First-principles data

RPBE//r2SCAN+rVV10 predicts that a neutral S atom on As's site in clean (111)A surface of GaAs with 2×2 reconstruction (periodic surface cell, 1.66 nm²) (remark: r2SCAN+rVV10 missed its lab check; includes a rearrangement of the surface; may include the trapping of the dopant's carrier) has a segregation energy from the sixth atomic layer to the second atomic layer (a fourfold site) (negative if favourable) of -0.12 eV.

RPBE//r2SCAN+rVV10 predicts that a neutral Se atom on As's site in clean (111)A surface of GaAs with 2×2 reconstruction (periodic surface cell, 1.66 nm²) (remark: r2SCAN+rVV10 missed its lab check; includes a rearrangement of the surface; may include the trapping of the dopant's carrier) has a segregation energy from the sixth atomic layer to the second atomic layer (a fourfold site) (negative if favourable) of -0.18 eV.